gaseous TaH2F3⁻, doublet, anion of: trifluorodihydridotantalum
functional: ωB97X-D3(BJ)
max. bond angle F-Ta-H: 139 deg
angle H-Ta-H: 83 deg

gaseous TaHF3⁻, singlet, anion of: trifluorohydridotantalum
functional: ωB97X-D3(BJ)
max. bond angle F-Ta-H: 154 deg